Sc₆AsP₂Sb₃ (#12) / PBEsol / enthalpy of formation: -1.23 eV atom⁻¹
TiWSi (#62) / HSE06 (remark: doubtful: it includes the strain energy of another functional's geometry) / enthalpy of formation: -0.61 eV atom⁻¹